First-principles data

formula, symmetry, case, method, remark, result
surface reaction CH3C(CH)CH3_ads → CH3C(C)CH3_ads + H_ads on single-crystal Mo(110), -, -, harmonic transition-state theory on r2SCAN+rVV10//rev-vdW-DF2, the same calculation in rev-vdW-DF2 missed its lab check on barriers, log10 of the forward rate coefficient in s⁻¹ at 200 °C 9.8; log10 of the forward rate coefficient in s⁻¹ at 300 °C 10.6; log10 of the forward rate coefficient in s⁻¹ at 400 °C 11.1; base-10 logarithm of the per-site reverse rate constant in s⁻¹ at 300 °C and unit coverages 4.8
amorphous InGaZn4O7 with an amorphous Al2O3 overlayer, -, Zn atom (bonded to 1 H at 1.80 Å and 3 O at 1.90 to 2.15 Å; bonded to the added H; 0.1 Å into the amorphous InGaZn4O7 from the interface) at an O vacancy with added 2 H (charge +2; 0.1 Å into the amorphous Al2O3 from the interface) in a stack, r2SCAN ΔSCF on HSE06 geometries, atoms' shifts narrowly missed their lab check; one small model of the interface; includes a wider rearrangement of the stack; atoms move off their sites, Zn 2p CLS vs. mean BE inside defect-free a-InGaZn4O7 1.06 eV
gas-phase dissociation Ta(NtBu)(NMe2)2 → Ta(NtBu)(NMe2) + NMe2, -, -, B2GP-PLYP-D3(BJ)//ωB97X-D3(BJ), not checked against measurements, bond cleavage energy at 0 K 3.96 eV
monoclinic HfO2, "P21/c, no. 14", "interstitial B, charge 0, spin 1/2, about C1 symmetry, nucleus: Hf with 7 O at 2.04 to 2.23 Å, 2.97 Å from the atom with the most spin", r2SCAN on HSE06 geometries, this charge is never the stable one, Voronoi spin population of the atom 0.019 electrons
W(110) (clean surface), -, "Al atom (in AlCl; bonded to Cl, and to 4 W of the surface) of reacted AlCl3 (split into AlCl (on W) and 2 × Cl (on W)), at a coverage of 0.88/nm²", r2SCAN on r2SCAN+rVV10 geometries, other products may be lower, Al Bader charge (ground state) 1.52 e; Bader charge of Al with the core hole (hole charge included) 0.36 e; adsorbate Bader electron gain in the core-hole state (overstates charge transfer) 2.02
isolated neutral Y–Nb atom pair, -, "lowest-energy state found, separate α and β spatial orbitals", scalar-relativistic Hartree-Fock, unlike r2SCAN's, number of spin-up minus spin-down electrons with the atoms 2 Å apart 4; number of spin-up minus spin-down electrons with the atoms 2.2 Å apart 6
Co/Si-terminated CoSi2(110) with one Co atom 1.9 Å below the surface replaced by F, -, optimized geometry has F off its nominal site, r2SCAN+rVV10 on rescaled rev-vdW-DF2 geometries, "the same calculation in rev-vdW-DF2 missed its lab check on pure metals; metastable, as the impurity lies over 1 eV lower away from the site", "substitution energy with F referenced to HF(g) − ½ H2(g) and Co to ferromagnetic bulk Co 2.46 eV; impurity segregation energy, E(this site) − E(same site type 3.8 Å deep) 0.12 eV"
OBO on Ir(211), -, -, r2SCAN+rVV10//rev-vdW-DF2, the same calculation in rev-vdW-DF2 missed its lab check, "ΔE_form with H2O, BH3 and H2 gases as the energy reference -3.22 eV"